First-principles data

With DFT-r2SCAN, we obtain for SiC2 (P-3m1) a V/N of 9.1 Å^3/atom.